DFT results

With r²SCAN-D4//ωB97X-D3(BJ), we obtain for formation of a rearranged MnOBr⁺ ion via e⁻ + MnOBr2 → MnOBr⁺ + Br + 2e⁻ in the gas phase (remark: not checked against measurements) a thermodynamic energy threshold E_thr at 0 K of 12.72 eV.
With LAK + Boltzmann transport with a constant mean free path, we obtain for YCu2Si2 [I4/mmm] (cell and coordinates from the r²SCAN meta-GGA) (remark: not checked against measurements) a three-axis-averaged transverse orbital Δρ/ρ(0) at Bℓ = 100 T nm (ℓ the mean free path) of 0.78 %, a three-axis-averaged transverse orbital Δρ/ρ(0) at Bℓ = 1000 T nm (ℓ the mean free path) of 23 %, a longitudinal orbital magnetoresistance Δρ/ρ at Bℓ = 100 T nm, averaged over three axes of 0.64 % and a longitudinal orbital magnetoresistance Δρ/ρ at Bℓ = 1000 T nm, averaged over three axes of 19 %.
Calculations on the H2S/GaP(110) adsorption system with a bare substrate (undissociated, 0.80 molecules/nm²) with r²SCAN+rVV10 yield a deformation energy of the surface of 0.18 eV, an adsorbate deformation energy of 0.03 eV, a ΔE_int of the deformed adsorbate and slab of -1.16 eV, a nonlocal correlation contribution to the adsorption energy (dispersion) of -0.17 eV, a change in zero-point vibrational energy on adsorption of 0.06 eV and a highest-frequency harmonic mode of the adsorbate of 2276 cm-1.
Calculations on gaseous Nb(O)H (name: hydridooxoniobium) with B2GP-PLYP-D3(BJ)//ωB97X-D3(BJ) (remark: not checked against measurements) yield a vertical ionisation energy (VIE) of 7.55 eV, an adiabatic ionization energy (AIE) of 7.52 eV and a vertical electron affinity (VEA) of 0.86 eV.
With r²SCAN, we obtain for Sc-site Cu at the commensurate Al3Sc(111)/TiN(111) heterointerface, Ti-terminated on the TiN side (solute coverage 1 atom per 0.87 nm², 1:4 coincidence cell, 0° rotation, TiN strained -3.4% and -3.4%) (remark: not checked against measurements; an idealized interface, with no sites tried inside the TiN; the conductor would break within itself first) a substitutional-solute segregation energy to the Al3Sc fracture surface from bulk Al3Sc (negative for favorable segregation) of -0.56 eV.
Calculations on a Cl atom (bonded to Si; one of 2 alike) of intact adsorbed SiHCl3 on Si(100)-(2×1), with one NH2 and one H on each dimer, and every NH2 on the same side of the row (coverage 0.85 per nm²) with HSE06 ΔSCF on r²SCAN+rVV10 geometries (remark: not checked against measurements) yield a Cl 2p3/2 binding energy shift relative to Cl bonded to Si in gas-phase SiHCl3 of -2.79 eV.
Calculations on a Pb_Ga center in ZnInGaO4 [R3m] with r²SCAN yield a number of unpaired electrons in the +1 charge state of 0.0 and a number of unpaired electrons in the 0 charge state of 1.
Calculations on perovskite-phase LaScO3 (epitaxial (110) film, in-plane biaxial strain of -2%, orthorhombic Pnma) with r²SCAN+rVV10 (remark: not checked against measurements) yield an ECoN(Sc) of 6, a maximum displacement d_max of Sc from its ideal site of 0.00 Å and a maximum displacement d_max of O from its ideal site of 0.58 Å.
With RPBE//rev-vdW-DF2, we obtain for CHCHC(CC)CHCHCC_ads on ruthenium (0001) (remark: the same calculation in rev-vdW-DF2 missed its lab check) a formation energy with CH4(g) and H2(g) as reference states of 12.89 eV.
Calculations on the dissociative attachment process e + AsH(OH) → H⁻ + As(OH) in the gas phase with PBE0-D3(BJ)//ωB97X-D3(BJ) (remark: not checked against measurements) yield a thermodynamic energy threshold E_thr at 0 K of 2.17 eV.
Calculations on an O atom (bonded to 1 In and 2 Zn; to 1 In and 3 Zn without the defect; 3.11 Å from the defect) at interstitial H (charge -1; as a hydroxyl; nearest metals Zn at 2.4 Å, Zn at 2.7 Å, In at 2.7 Å, In at 2.7 Å and In at 2.8 Å) in amorphous 1:3:6 indium-gallium-zinc oxide with HSE06 on r²SCAN geometries (remark: such values missed their lab check; a learned potential made the glass; metals trap two of the electrons, and in HSE06 such forms are almost never as stable as charge +1; includes a lasting rearrangement of the glass) yield a ¹⁷O NMR quadrupolar coupling parameter C_Q of 4.54 MHz.
Calculations on the gas-phase dissociative electron attachment e⁻ + TiCl4(SMe2) → TiCl4⁻ + Me2S with PBE0-D3(BJ)//ωB97X-D3(BJ) (remark: not checked against measurements) yield a thermodynamic energy threshold E_thr at 0 K of -2.26 eV.
With r²SCAN+rVV10, we obtain for Cl2 on wurtzite-type ZnO(10-10) bearing 3.0 singly coordinated OH, 3.0 bridging OH and 3.0 molecular H2O per nm² (undissociated, 0.75 molecules/nm²) a Bader charge on the adsorbate (net, positive for electron loss) of -0.23 e and a vacuum level shift upon adsorption of 0.37 eV.
Calculations on an In atom (bonded to 6 O at 2.08 to 2.29 Å) in amorphous In-Ga oxide (In:Ga = 2:1) (defect-free, quenched sample 2) with r²SCAN (remark: such values missed their lab check, which had only other elements; a learned potential made the glass) yield a ¹¹⁵In NQCC (C_Q) of 196 MHz and a quadrupolar asymmetry parameter ηQ of 0.88.
With rev-vdW-DF2//r²SCAN+rVV10, we obtain for the reaction C2H4(g) → C2H4* (addition to dangling bonds; one C atom bonds to each site) at the two atoms of one dimer (bare Ge and bare Ge) on adsorbate-free Ge(001)-(2×1) (slab model with a 2.56 nm² lateral cell) (remark: not checked against measurements) an E_ads before reaction (negative = bound) of -0.58 eV and a reaction energy from separated reactants to product of -1.03 eV.
Calculations on Ga on Si's site in β-Si3N4 [P63/m] (charge -1, no free-carrier scattering, 1e20 defects/cm³) with r²SCAN + T-matrix and Boltzmann transport (remark: this method missed its lab check on dopants that give free carriers; the defect's scattering is probably a little low; this method makes the pure crystal's conductivity far too high) yield a mean defect scattering rate of 2 THz phonons of 0.68 ns⁻¹, a mean defect scattering rate of 3 THz phonons of 10 ns⁻¹, a mean defect scattering rate of 4 THz phonons of 36 ns⁻¹, a mean defect scattering rate of 6 THz phonons of 200 ns⁻¹, a mean defect scattering rate of 8 THz phonons of 130 ns⁻¹ and a mean defect scattering rate of 12 THz phonons of 110 ns⁻¹.
With r²SCAN, we obtain for an O atom (bonded to 2 In and 2 Zn; 3.77 Å from the defect) at interstitial H (charge -1; as a hydroxyl; nearest metals In at 2.3 Å, Zn at 2.3 Å, In at 2.4 Å, In at 2.5 Å and In at 2.9 Å) in amorphous ternary oxide containing indium and zinc in a mole ratio of 2 to 1 (remark: such values missed their lab check; a learned potential made the glass; it may ionize in a larger cell; metals trap two of the electrons, and in HSE06 such forms are almost never as stable as charge +1; includes a lasting rearrangement of the glass) a ¹⁷O NMR quadrupolar coupling parameter C_Q of -2.65 MHz and a quadrupolar asymmetry parameter ηQ of 0.60.
Calculations on the (O_i–O_i) defect complex in sapphire (Al2O3) (charge -1, spin 1/2, about C1 symmetry, nucleus: Al with 6 O at 1.84 to 2.04 Å, 1.85 Å from the atom with the most spin) with r²SCAN on HSE06 geometries (remark: this charge is never the stable one) yield a quadrupole coupling constant CQ(²⁷Al) of -5.41 MHz and a Voronoi atomic spin population ρ of -0.007 electrons.
Calculations on a B_i center in 3C-SiC (at the global minimum of its migration energy profile) with r²SCAN (remark: not checked against measurements) yield a relaxation volume in charge state +3 with the Fermi level at the valence band maximum of 1.9 Å³ and a ΔV_rel (q = +3, EF = EC) of 0.6 Å³.
With r²SCAN-D4//ωB97X-D3(BJ), we obtain for the gas-phase ligand exchange Ti(N(CH3)2)4 + AlCl3 → Ti(N(CH3)2)3Cl + Al(N(CH3)2)Cl2 (remark: not checked against measurements) an enthalpy change from reactants to products at 298 K of -58.7 kJ mol⁻¹.
With r²SCAN-D4/SMD//B3LYP-D4, we obtain for Si nitride Si-N scission by HF (Si(NH2)3-NHSiF3 cluster, aqueous phase) (associative pathway, 3 additional explicit waters, etchant concentration 1 mol/L) (remark: this method missed its lab check; in ωB97M-V/SMD it lies below a neighboring minimum, so is no barrier from that side) a G_rel of the 2nd TS (2 H transfers, T = 25 °C, zero at isolated reactants) of -33.9 kJ mol⁻¹.
Calculations on Hf-doped rocksalt AlN with Hf on 12.5% of cation sites and charge-compensating cation vacancies on 4.17% (fully relaxed Al40Hf6N48 supercell, one special quasi-random structure) with HSE06 on r²SCAN+rVV10 geometries (remark: this method missed its lab check) yield a calculated band gap (counting any defect levels) of 3.5 eV.
Calculations on an O atom (bonded to 4 In; 3.77 Å from the defect) at interstitial H (charge -1; as H on metal; nearest metals In at 1.9 Å, In at 2.0 Å, In at 2.2 Å, Zn at 2.9 Å and Ga at 3.2 Å) in amorphous 2:2:1 indium-gallium-zinc oxide with r²SCAN (remark: not checked against measurements; a learned potential made the glass; usually not the lowest form at this charge; without the cell's charged background, about 0.2 eV higher per unit of positive charge; with the core hole its sign may differ) yield a ΔEB(O 1s, initial state) with respect to the pristine-film O average of 0.00 eV and an initial-state ΔBE(O 1s) vs. the same atom without the defect of -0.20 eV.
With DD-RSH-CAM, we obtain for a Sn_S center in 3R-MoS2 (at the 3a Wyckoff position with 3 Mo nearest neighbours, average distance 2.40 Å) a (-/0) level relative to the valence band maximum of 0.55 eV, a (-/0) level's depth below the conduction band minimum of 0.83 eV, a (2-/-) level relative to the valence band maximum of 0.84 eV and a (2-/-) level's depth below the conduction band minimum of 0.54 eV.